DFT results

SbAsP6 (R3) by BLYP+D3(BJ)+SOC → ΔHf 0.09 eV/atom
CsVOBr4 (C2) by r2SCAN+D3(BJ)-ATM (remark: doubtful: it includes the strain energy of another functional's geometry) → ΔHf -1.69 eV/atom
Ag2GeSeTe2 (Cmc21) by PET-MAD-S 1.6 (machine-learned potential) (remark: without LO-TO splitting) → highest-frequency Γ mode without LO–TO splitting 229 cm-1
Hf4ZnGaN2 (P-6m2) by TPSS → mean atomic volume 15.4 A^3/atom
IrCuAl2 (P-6m2) by r2SCAN meta-GGA → lowest optical-branch frequency at the BZ center (negative for an imaginary mode) 84.72 cm-1, ab-plane electron-phonon resistivity at room temperature 23.50 uOhm cm, 300 K lattice-scattering resistivity along c 11.59 uOhm cm, λep 0.685, mean free path of electrons at room temperature 5.464 nm
TiIrZnAl (F-43m), -3% uniaxial strain along [111] by HSE06 hybrid DFT → calculated minimum direct band gap 1.434 eV
InAl7N5P3 (Pm) by GW (G0W0@HSE06) → calculated band gap Eg 1.64 eV
Hf3PbO8 (Immm), -1% biaxial strain in the (001) plane by HSE06 hybrid DFT → calculated minimum direct band gap 3.146 eV